DFT results

| crystal | system | functional | minimum Al–Al bond length [Å] | max. Al-Al bond distance [Å] | length of the Al-N bond to the adsorbed species [Å] |
|---|---|---|---|---|---|
| Al(111) (clean surface) | surface Al atom (bonded to 9 Al, and to N of the adsorbate; 0.2 Å above the adsorbate-free surface's top heavy atom; one of 2 alike) beside intact adsorbed NH2, adsorbed at a surface density of 0.91 × 10¹⁴ per cm² | r²SCAN+rVV10 | 2.79 | 3.00 | 2.00 |